We ran r2SCAN on ordered LaIn₀.₅Ga₁.₅ in Fmmm and found that its 5p orbital population per In atom (occupied states) is 2.1, its band center ε_5p − EF of occupied In states is -2.16 eV, its 4s orbital population per Ga atom (occupied states) is 1.0, its band center ε_4s − EF of occupied Ga states is -6.68 eV, its 4p orbital population per Ga atom (occupied states) is 2.2 and its band center ε_4p − EF of occupied Ga states is -2.26 eV. When NbNi4Rh in F-43m is calculated with r2SCAN, the 11 component of the elastic stiffness tensor in Voigt notation is 403 GPa, the 12 component of the elastic stiffness tensor in Voigt notation is 164 GPa and the 44 component of the elastic stiffness tensor in Voigt notation is 129 GPa. When N₂TiY in R3̄m is calculated with r2SCAN, the intensity reflection coefficient at 450 nm is 20 %, the intensity reflection coefficient at 550 nm is 19 %, the intensity reflection coefficient at 633 nm is 24 % and the intensity reflection coefficient at 650 nm is 30 %. When Cd₂MnO₆Pb in P2₁/c is calculated with r²SCAN+U, the total magnetic moment per atom is 0.30 μ_B/atom. We ran r2SCAN on CoGeSe in P21 and found that its B/G is 1.35, its vl is 5.76 km/s, its transverse acoustic velocity is 3.52 km/s, its mean sound velocity vm is 3.88 km/s, its θ_Debye is 461 K and its minimum lattice contribution to the thermal conductivity is 1.1 W/m-K. When Co₁₀FeGa₅Mn₄ in R3̄m is calculated with r2SCAN, the density of electronic states at εF is 0.57 per eV per atom. We ran r2SCAN on TaNb3Zn8 in P3m1 and found that its Fermi-level density of states g(EF) in the presence of SOC is 0.36 per eV per atom and its cohesive energy including spin-orbit coupling is 3.41 eV/atom. When Mg₂PdSi in P6₃/mmc is calculated with r2SCAN, the formation enthalpy is -0.44 eV/atom. When Ag₂LiS₄U in P2/m is calculated with HSE06, the theoretical smallest valence-to-conduction band separation at the same k-point is 1.13 eV. When H₈O₈PbSr₂ in P2₁/c is calculated with r²SCAN shifted to the HSE06 gap, the absorption threshold for vertical transitions at α = 1 μm⁻¹ is 4.33 eV, the theoretical onset–gap separation (E_onset − E_gap) is 0.12 eV, the absorption threshold for vertical transitions at α = 10 μm⁻¹ is 4.98 eV, the direct optical absorption coefficient α at λ = 589 nm is 0.00 per μm and the maximum theoretical PV efficiency for a 0.5-micrometer-thick absorber (direct absorption only) is 0.0 %. When A15 V3Si in Pm-3n is calculated with r²SCAN+SOC, the total spin magnetisation (μ₀M_spin) is 0.17 T. We ran r²SCAN+rVV10 shifted to the HSE06 gap on LiTl2PS4 in Fddd and found that its absorption threshold for vertical transitions at α = 1 μm⁻¹ is 2.95 eV, its theoretical onset–gap separation (E_onset − E_gap) is 0.21 eV, its absorption threshold for vertical transitions at α = 10 μm⁻¹ is 3.64 eV, its direct optical absorption coefficient α at λ = 589 nm is 0.00 per μm and its maximum theoretical PV efficiency for a 0.5-micrometer-thick absorber (direct absorption only) is 5.0 %. When BiFS in Pnma is calculated with r²SCAN shifted to the HSE06 gap+SOC, the refractive index na at 589 nm is 3.48, the refractive index nb at 589 nm is 3.46 and the index of refraction along c at a wavelength of 589 nm is 3.35. When InLa₂Pt₄Zn₃ in P4̄m2 is calculated with r2SCAN, the average Bader volume of La is 21.4 Å^3, the average Bader volume of Pt is 24.4 Å^3, the average Bader volume of Zn is 13.6 Å^3 and the average Bader volume of In is 18.7 Å^3. When Ga₂LiO₆Sb in C2/c is calculated with r²SCAN shifted to the HSE06 gap, the refractive index nb at 589 nm is 1.86, the n(589 nm) at 23° from the a axis is 1.86 and the n (λ = 589 nm, E at 31° to c) is 1.89. When In₂Pd₅Ti in I4/mmm is calculated with r2SCAN, the average QTAIM charge of Ti is 1.57 e, the average QTAIM charge of Pd is -0.53 e and the average QTAIM charge of In is 0.53 e.